At the DFT-r2SCAN level, CuGaPd2Sc4 (R-3m, no. 166) shows a plasma energy of 4.43 eV, an rms band velocity at the Fermi level of 4.82 ×10⁵ m/s, a ρλ of 12.6 ×10⁻¹⁶ Ω m², a smallest principal plasma frequency of 4.35 eV, a maximum plasma energy ħω_p of 4.47 eV and an electrical resistivity times electron mean free path (ρ·λ) for transport along the best axis of 12.5 ×10⁻¹⁶ Ω m².

According to DFT-r2SCAN, Ba2ZnSi (P21/m) has a plasma energy of 1.06 eV, an rms band velocity at the Fermi level of 2.32 ×10⁵ m/s, a ρλ of 111 ×10⁻¹⁶ Ω m², a smallest principal plasma frequency of 0.92 eV, a maximum plasma energy ħω_p of 1.26 eV and an electrical resistivity times electron mean free path (ρ·λ) for transport along the best axis of 88.2 ×10⁻¹⁶ Ω m².